Calculated properties

Formula & Space group & Functional & Remark & Result \\
\hline
AmBa$_{2}$O$_{6}$Sb & R$\bar{3}$, #148 & DFT-HSE06 & - & theoretical energy gap 2.7 eV \\
IrMnRuSi & F$\bar{4}$3m, #216 & DFT-r2SCAN & - & interband contribution to ε$_{2}$ at 3 eV 17; interband contribution to ε$_{2}$ at 5 eV 13 \\
HO$_{2}$SrV & P4/mmm, #123 & DFT-r2SCAN & - & EFG V$_{zz}$ (Sr) -3.29 ×10²¹ V/m²; η$_{Q}$(Sr) 0.00; magnitude of C$_{Q}$(Sr) 24.2 MHz; max. NQR freq. (Sr) 4.04 MHz; EFG V$_{zz}$ (V) -3.45 ×10²¹ V/m²; η$_{Q}$(V) 0.00 \\
Ce(SO4)2·4H2O & Fddd & r2SCAN+rVV10 & One compound that might be among its lowest competing phases, Ce2(SO4)3·4H2O (space group P2_1/c, with 116 atoms in its primitive cell), went uncalculated, so the energy above the hull may be too low & energy above the convex hull 0.0 meV atom⁻¹ \\
C13H12ClNO & P21 & r2SCAN + SOC & - & spin splitting ΔE$_{VB}$ 2 meV; CB spin splitting 0.00 meV \\
MnO$_{5}$Ti$_{2}$ & C2/c, #15 & r2SCAN+U & - & electron effective mass along a direction 17° from [001] 1.2 m₀; m$_{e}$* at 17° from the (100) plane normal 3.0 m₀; conduction-band effective mass along b 3.5 m₀ \\
AgCa$_{2}$Si & Fm$\bar{3}$m, #225 & DFT-r2SCAN & - & ω$_{p}$ 4.09 eV; root-mean-square Fermi velocity 5.19 ×10⁵ m/s; interconnect figure of merit ρλ 18.3 ×10⁻¹⁶ Ω m² \\
P$_{2}$PdSn$_{4}$ & P2/m, #10 & r2SCAN+rVV10 & - & mean ε2 over 800–2500 nm (interband only, no Drude term) 13 \\
Ru$_{6}$SnTa$_{5}$ & P2/m, #10 & DFT-r2SCAN & - & EFG V$_{zz}$ (Sn) 2.76 ×10²¹ V/m²; η$_{Q}$(Sn) 0.20 \\
Au$_{8}$MnZn$_{2}$ & C2/m, #12 & DFT-r2SCAN & - & N(E$_{F}$) including spin-orbit coupling 0.25 per eV per atom \\
RbLaCdCl6 & P-31c & DFT-HSE06 & - & theoretical min. direct gap 5.73 eV; theoretical band gap including spin-orbit coupling 5.72 eV \\
FePt$_{3}$Rh$_{12}$ & P4/mmm, #123 & DFT-r2SCAN & - & heat of formation 0.0 eV atom⁻¹ \\